First-principles data

With HSE06, we obtain for the (11-20) surface of InGaP2 (R-3m) (6.0 Å film) a mean nearest-neighbour distance of 2.317 Å, a height difference between the highest and lowest nuclei in the film of 4.632 Å and a minimum distance between any two atoms of 2.167 Å.